## NiAuAgSn2 (space group P3m1)
PET-OMat-S (machine-learned potential) results
lowest optical phonon at the zone centre (negative if imaginary): 58.16 cm⁻¹

## SrCa4Mg (space group P4/mmm)
MACE-MPA-0 (machine-learned potential) results
lowest optical phonon at the zone centre (negative if imaginary): 55.41 cm⁻¹

## ordered Mg0.5Zn0.5MoN2 (space group P-3m1)
DFT (PBEsol) results
lowest optical phonon at the zone centre (negative if imaginary): 58.45 cm⁻¹
mean electronic relative permittivity: 12.39
long-wavelength refractive index (mean over directions): 3.520

## SnS2, two-dimensional (2D) nanosheet, -2.4% biaxial strain in its plane
PET-OMAD-S (machine-learned potential) results
lowest optical phonon at the zone centre (negative if imaginary): 194.8 cm⁻¹